First-principles data

MoSi2 (I4/mmm), Rh on Si's site / DFT-PBEsol (remark: not checked against measurements) / formation energy above that of the most favorable Rh site, at the Mo-rich extreme where the formation energy of a native defect falls to zero 0.00 eV / formation energy above that of the most favorable Rh site, at the Si-rich extreme where the formation energy of a native defect falls to zero 6.48 eV / relative formation energy of Rh (most stable site = 0) at chemical potentials midway between the two limits 2.17 eV